Calculated properties

Crystal & Space group & System & Theory & Remark & Result & measured \\
\hline
TiPdNi2Ge2 & P4mm & As substituting for Ge (next to 4 Ni, 4 Pd and 1 Ti), 1 in 8 & optB88-vdW & - & density of states within about 0.4 eV of the Fermi level 0.912 states/eV per atom; spin polarisation near the Fermi level -1.23 %; net spin moment of the cell 0.881 μB; largest spin moment on one atom 0.106 μB & - \\
Bi2Te3-type In$_2$Te$_3$ & R-3m & Te-site Ge (6-fold site), substituted fraction x = 1/21 & r2SCAN+D3(BJ) & - & density of states within about 0.4 eV of the Fermi level 0.407 states/eV per atom & - \\
Pd4CuGaAs & P4/mmm & neutral Pd-on-Ga antisite, 28-atom cell & PBEsol & - & density of states within about 0.4 eV of the Fermi level 0.352 states/eV per atom & - \\
MnAuSe4 & P2/m & Br substituting for Se (next to 2 Au and 1 Mn), 12.5% Br & optB88-vdW & - & density of states within about 0.4 eV of the Fermi level 0.453 states/eV per atom; spin polarisation near the Fermi level -33.70 %; net spin moment of the cell 3.537 μB; largest spin moment on one atom 2.274 μB & - \\
tetragonal As$_2$Si$_2$TaV & P4mm & vanadium-site W, substituted fraction x = 1/4 & HSE06 & - & density of states within about 0.4 eV of the Fermi level 0.181 states/eV per atom & - \\
rhombohedral C$_4$MoTi$_6$V & R3m & neutral O interstitial, 24-atom host supercell & r²SCAN & - & density of states within about 0.4 eV of the Fermi level 0.643 states/eV per atom & - \\
Na & Im-3m & Bi substituting for Na, 1 in 32 & optB86b-vdW & doubtful: the k-mesh, or the interpolation on it, may be too coarse & density of states within about 0.4 eV of the Fermi level 0.493 states/eV per atom & - \\
Au13Cu2 & P-1 & - & PBEsol & - & density of states within about 0.4 eV of the Fermi level 0.300 states/eV per atom & - \\
IrCuZn6 & Pmm2 & Li substituting for Zn (site 1 of 4), 1 in 24 & r²SCAN & - & density of states within about 0.4 eV of the Fermi level 0.288 states/eV per atom & - \\
Sc2BiSe & C2/m & - & WC & - & density of states within about 0.4 eV of the Fermi level 0.528 states/eV per atom & - \\
tetragonal Rh$_2$Sn$_2$Sr & P4/nmm & neutral Rh monovacancy (5-fold site), 30-atom host supercell & r²SCAN & - & density of states within about 0.4 eV of the Fermi level 0.532 states/eV per atom & - \\
rhombohedral GaPdRu$_2$Sc$_4$ & R-3m & Ru-site Cu, substituted fraction x = 1/8 & r²SCAN & - & density of states within about 0.4 eV of the Fermi level 0.486 states/eV per atom & - \\
Al & P31m & Pb substituting for Al (site 1 of 4), 1 in 54 & HSE12s+SOC & doubtful & density of states within about 0.4 eV of the Fermi level 0.404 states/eV per atom & - \\
6H-BaFeO$_3$ & - & Fe-site Cl (site 2 of 2), substituted fraction x = 1/6 & HSE06 & - & density of states within about 0.4 eV of the Fermi level 0.000 states/eV per atom; net spin moment of the cell 21 μB; largest spin moment on one atom 4.141 μB & - \\
cubic V$_2$W & Fd-3m & neutral vanadium-on-W antisite, 24-atom host supercell & r²SCAN & - & density of states within about 0.4 eV of the Fermi level 0.529 states/eV per atom & - \\
tetragonal Al$_6$Co$_2$Ni$_3$Rh & P4/mmm & neutral Co monovacancy, 48-atom host supercell & r²SCAN & - & density of states within about 0.4 eV of the Fermi level 0.378 states/eV per atom; spin polarisation near the Fermi level 5.12 %; net spin moment of the cell 5.851 μB; largest spin moment on one atom 0.939 μB & - \\
trigonal Au$_4$In$_3$Sb$_3$ & P3m1 & neutral Au monovacancy (site 4 of 4), 30-atom host supercell & HSE06 & - & density of states within about 0.4 eV of the Fermi level 0.319 states/eV per atom & - \\
trigonal Pt$_2$SSe$_5$Ti & P3m1 & neutral Se monovacancy (site 2 of 5), 36-atom host supercell & rVV10 & - & density of states within about 0.4 eV of the Fermi level 0.368 states/eV per atom & - \\
Zr4InN2 & Cmcm & - & PBEsol & doubtful: it relaxed to a cell whose proportions differ from the given one's by over 8% & density of states within about 0.4 eV of the Fermi level 0.390 states/eV per atom & - \\
ErPdCu4 & F-43m & - & r²SCAN & doubtful: the run may have ended in a false, metastable or unconverged electronic or spin state & density of states within about 0.4 eV of the Fermi level 1.084 states/eV per atom; spin polarisation near the Fermi level -58.37 %; largest spin moment on one atom 2.725 μB & - \\
IrPd3 & I4/mmm & - & HSE06 & - & density of states within about 0.4 eV of the Fermi level 0.915 states/eV per atom & - \\
tetragonal AgScY$_2$ & P4/mmm & - & PBEsol & - & density of states within about 0.4 eV of the Fermi level 1.405 states/eV per atom & - \\
cubic Nb$_3$Rh & Fm-3m & neutral Rh monovacancy, 32-atom host supercell & PBEsol & - & density of states within about 0.4 eV of the Fermi level 0.721 states/eV per atom & - \\
tetragonal Ba$_2$IrO$_4$ & I4/mmm & Ir-site P, substituted fraction x = 1/5 & PBEsol & - & density of states within about 0.4 eV of the Fermi level 0.372 states/eV per atom & - \\
YIn15P16 & Im-3m & - & LDA & - & density of states within about 0.4 eV of the Fermi level 0.502 states/eV per atom & - \\
Cr3Si-type PtTi$_3$ & - & Ti-site Al, substituted fraction x = 1/24 & r2SCAN+SOC & - & density of states within about 0.4 eV of the Fermi level 1.097 states/eV per atom & - \\
cubic Al$_2$Np & Fd-3m & - & PBEsol & - & density of states within about 0.4 eV of the Fermi level 1.913 states/eV per atom; spin polarisation near the Fermi level 68.00 %; largest spin moment on one atom 3.827 μB & ordered moment = 1.5 μB (cubic Laves phase (MgCu2 type), for Np, neutron diffraction or Mössbauer) \\
In5Al & Cmmm & neutral Al vacancy, 36-atom cell & HSE06 & - & density of states within about 0.4 eV of the Fermi level 0.410 states/eV per atom & - \\
tetragonal Ca$_2$Pt$_4$Sn$_3$Zn & P-4m2 & - & optB88-vdW & - & density of states within about 0.4 eV of the Fermi level 0.518 states/eV per atom & - \\
monoclinic CFe$_2$Si$_2$Y$_2$ & C2/m & neutral Y-on-Fe antisite, 28-atom host supercell & HSE12 & - & density of states within about 0.4 eV of the Fermi level 0.270 states/eV per atom & - \\
LaRh3In4 & Im-3m & - & HISS & - & density of states within about 0.4 eV of the Fermi level 0.683 states/eV per atom & - \\
tetragonal AuInNi$_2$ & P4/mmm & - & LDA & doubtful: the average over energy may be far from the value at the Fermi level itself, and can even change the other way & density of states within about 0.4 eV of the Fermi level 0.612 states/eV per atom & - \\